* BaAgAs [P6_3/mmc, #194], (11-20)-oriented surface, 9.0 Å thick film: PBE0@PBE electron affinity 2.50 eV
* ScAlN2 [P3m1, #156], (11-20)-oriented surface, 5.0 Å thick film: PBEsol electron affinity 2.59 eV
* zincblende SiGe [F-43m, #216], (110)-oriented surface, H-terminated 21.5 Å slab: LAK electron affinity 3.35 eV
* ZnTe [F-43m, #216], (110)-oriented surface, 8.7 Å thick film: PBE electron affinity 3.47 eV [observed: ZnTe (zincblende, F-43m): electron affinity 3.53 eV (300 K)]
* Ga3AlAs2Sb2 [P3m1], (11-20) surface, 6.3 Å film: PBE+D3 electron affinity 4.38 eV
* stishovite (SiO2) [P42/mnm], (001) surface, 5.4 Å film: PBE electron affinity 3.75 eV [observed: SiO2 (amorphous): electron affinity 0.9 eV (300 K, approximate)]
* Al2Si2O7, (001)-oriented slab, about 9 Å thick, orientation given in the ordered crystal's axes, with scandium in place of the outermost aluminum: LDA electron affinity 1.21 eV
* HfZrO4 [Pc, #7], (010)-oriented surface, 10.0 Å thick film: HSE06@PBE electron affinity 2.90 eV